First-principles data

compound	symmetry	case	functional	remark	result
OH/H-terminated Si(100)-(2×1) (one of each per dimer, all OH on the same side of the dimer row)	-	Cl atom (bonded to Si of the surface) of reacted PCl3 (split into Cl2P (on Si) and Cl (on Si)), adsorbate coverage of 0.85 per nm²	r²SCAN+rVV10	the surface is metastable, as it has a lower form; other products may be lower	bond length Cl-Si (to the surface) 2.10 Å; height above the adsorbate-free surface's top heavy atom 0.1 Å
the reaction CH3CH2CCHCHCHCH* → CH3CH2CCHCCHCH* + H* on Co/Si-terminated CoSi2(110)	-	-	RPBE//rev-vdW-DF2	not checked against measurements	reaction energy (each species adsorbed separately) -0.74 eV
oxidation of the silicon model compound Si(SiH$_{3}$)$_{3}$–H at the Si–H bond with HO$_{2}$⁻ in water	-	1 further explicit water, etchant at 1 mol/L, multistep oxidation	PBE0-D3(BJ)/SMD//B3LYP-D4	this method missed its lab check; in ωB97M-V/SMD it lies below a neighboring minimum, so is no barrier from that side; with so few waters the separated reactants lie too high, so the etchant seems too reactive	Gibbs energy of the first transition state relative to the separated reactants (Si-O forms, 25 °C) 32.5 kJ/mol
aqueous-phase hydrolysis of the In-N linkage by water in the InCl$_{2}$(H$_{2}$O)-NHIn(OH)$_{2}$(H$_{2}$O) cluster representing InN	-	hydrolysis in pure water, 3 additional explicit water molecules	r²SCAN-D4/SMD//B3LYP-D4	this method missed its lab check; includes the metal's uptake of water; the metal may hold too few waters; forms with a further bridge, which can be much lower, were left out	Gibbs energy of the reactant complex relative to the separated reactants (25 °C) -42.7 kJ/mol; Gibbs energy of the transition state relative to the separated reactants (In-N breaks and 2 H transfers, 25 °C) 16.8 kJ/mol; Gibbs energy of the product complex relative to the separated reactants (25 °C) -65.4 kJ/mol
CH$_{3}$C(O)O on Pt(111)	-	-	r²SCAN+rVV10//rev-vdW-DF2	the same calculation in rev-vdW-DF2 missed its lab check	formation energy (against CH4(g), H2O(g) and H2(g)) 2.05 eV
cubic Y2O3	Ia-3	Sb on Y's site, charge -3, spin 1/2, on the Y site with 6 O at a mean 2.28 Å, about C2 symmetry, nucleus: O with 1 Sb at 2.15 Å and 3 Y at 2.15 to 2.18 Å, 2.15 Å from the atom with the most spin, mean of 2 alike	PBEsol on HSE06 geometries	this charge is never the stable one	isotropic ¹⁷O hyperfine coupling a -20.2 MHz; axial ¹⁷O hyperfine coupling b (A∥ = a + 2b) -12.7 MHz; quadrupole coupling eQVzz/h of ¹⁷O -2.24 MHz; net spin on the atom (in its Voronoi cell) 0.094 electrons
TaC (tantalum carbide)	Fm$\bar{3}$m	free-standing (100) nanofilm (thickness 1.12 nm), number of atomic layers N = 5	PBEsol + non-self-consistent spin-orbit coupling on rescaled r²SCAN geometries	-	density of states at the Fermi level 0.329 states/(eV atom)
SrTiO$_{3}$ (perovskite, 8 f.u.) with Na-for-Sr substitution (×2) and O vacancy (×1)	-	lowest-energy configuration found, zero stress, space group P1, pseudocubic axes with a ≤ b ≤ c	DFT (PBEsol)	the same calculation in r2SCAN+rVV10 missed its lab check; the cell is polar, so this may be a frozen ferroelectric's response; its symmetry isn't settled; omits the quantum motion that keeps real SrTiO3 non-polar	soft-mode frequency along a 21 cm-1; soft-mode frequency along b 92 cm-1; soft-mode frequency along c 105 cm-1; soft-mode share of the ionic permittivity along a 0.22; soft-mode share of the ionic permittivity along b 0.17; soft-mode share of the ionic permittivity along c 0.11
Al$_{3}$Sc (scandium trialuminide)	Pm$\bar{3}$m	L1_2 structure, uniaxial strain normal to (110), lateral lattice fixed	RPBE	-	true tensile stress (at 1.2% tensile strain) 2.01 GPa; true tensile stress (at 3% tensile strain) 4.55 GPa; true tensile stress (at 6% tensile strain) 7.54 GPa; true tensile stress (at 9% tensile strain) 8.98 GPa; true tensile stress (at 12% tensile strain) 9.93 GPa; true tensile stress (at 15% tensile strain) 11.0 GPa
10-cation-layer free-standing (010) slab of C2/m θ-Al$_{2}$O$_{3}$	-	6 adsorbed H$_{2}$O per face per 64 Å² surface unit cell, indices based on a 11.8 × 2.9 × 5.6 Å unit cell	r²SCAN+rVV10	not checked against measurements	effective coordination number in cation layer 1 (counted from the surface, mean of both faces) 4.9; effective coordination number in cation layer 2 (counted from the surface, mean of both faces) 4.9; effective coordination number in cation layer 3 (counted from the surface, mean of both faces) 4.9; effective coordination number in cation layer 4 (counted from the surface, mean of both faces) 4.9; effective coordination number in cation layer 5 (counted from the surface, mean of both faces) 4.9
H/Ge(110) at a coverage of one H on every top-layer Ge atom	-	etch step (*Ge)(*GeH)2GeH + Br2(g) → (*GeH)2GeHBr + *GeBr (Br2 breaking the Ge-Ge back bond), simulation box with 1.36 nm² in-plane area	r²SCAN+rVV10	-	length of the new Ge-Br bond in the product (shorter of two) 2.37 Å; length of the new Ge-Br bond in the product (longer of two) 2.38 Å
WOF$_{4}$* → WOF$_{3}$* + F* on Si-terminated tetragonal WSi$_{2}$(112) with 14.5 F/nm² preadsorbed	-	slab area 1.24 × 10⁻¹⁴ cm² per cell	r²SCAN+rVV10//rev-vdW-DF2	the same calculation in rev-vdW-DF2 missed its lab check on clean surfaces' barriers; the surface itself rearranges; the layer has a lower arrangement that the search missed; the layer rearranges into a higher form than its reference, and a lower one may exist; may include a further rebuilding of the surface	activation barrier from the adsorbed reactant 2.07 eV